Computed values

PBEsol on HSE06 geometries gives As on Si's site next to interstitial F in diamond cubic Si [Fd-3m] (charge +1, spin 1/2, about Cs symmetry, nucleus: Si with 4 Si at 2.35 to 2.36 Å, 4.4 Å from the atom with the most spin) (remark: this charge is never the stable one; probably depends on the cell's size) a net spin on the atom (in its Voronoi cell) of 0.004 electrons.